First-principles data

slab model of the tetragonal Hf0.5Zr0.5O2 (112) surface (P42/nmc, free-standing, 8 cation layers), indexed on a 3.6 × 3.6 × 5.2 Å cell, Hf and Zr in alternate planes, with 1 × (O replaced by NH) on each face per 37 Å² cell | PBEsol on r2SCAN+rVV10 geometries (remark: not checked against measurements; it may have no barrier to the lower form; rough, as the bare film leaves this phase; only metastable) | energy change from the bare film (per O replaced by NH, taking up NH3 and giving off H2O, negative if favorable): 1.314 eV